Computed values

With r2SCAN on r2SCAN+rVV10 geometries, we obtain for Nb-for-Ti substitution at the (100) 180° domain wall of tetragonal PbTiO3 (pseudomorphic to SrTiO3, q = +1, defect coordinates (0.5, 0.5, 0.5) referred to the non-polar parent structure, defect coverage of one per 65 Å² of wall, planar wall displacement) (remark: not checked against measurements; uncorrected for its images' field, which can attract the wall) a migration barrier for the domain-wall step through the defect, easier direction of 0.322 eV, a ΔE‡ of the domain-wall step through the defect, harder direction of 0.323 eV, an Ea for domain-wall motion past the defect (overall, easy direction) of 0.359 eV and an Ea for domain-wall motion past the defect (overall, hard direction) of 0.360 eV.
Calculations on the reaction MoOF4 → MoF4* + O* at a full inhibitor layer of bis(dimethylamino)dimethylsilane (bound by SiMe2(NMe2)2 → SiC4H12N* + C2H6N*; 1.3 per nm²) on clean W(110) (1.48 nm² surface unit cell) with optB88-vdW//r2SCAN+rVV10 (remark: not checked against measurements) yield a ΔE, separated reactants → adsorbed products of -2.67 eV.
With r2SCAN+rVV10, we obtain for P-doped wurtzite Al0.75Sc0.25N (2.08% anion substitution) (σ = 0, single SQS configuration, Al36Sc12PN47) a κ⊥ (static, perpendicular to c, fixed strain) of 9.23 and a static dielectric constant along c at fixed strain of 12.40.
Calculations on a tetragonal P4mm KNbO3(001) ferroelectric capacitor with Ag(001) electrodes under short-circuit boundary conditions (16 cation-containing layers, NbO2/KO lower/upper terminations, face-centred cubic Ag strained into registry with the film, atomically abrupt, monodomain, after spontaneous down-to-up polarization reversal) with r2SCAN+rVV10 (remark: not checked against measurements; sensitive to the k-mesh; carriers spilled into the film in r2SCAN+rVV10, so barriers and fields reflect a pinned band edge, not the interface) yield an out-of-plane electric field E_film (negative if opposed to the polarization P) of 4.0 MV/cm.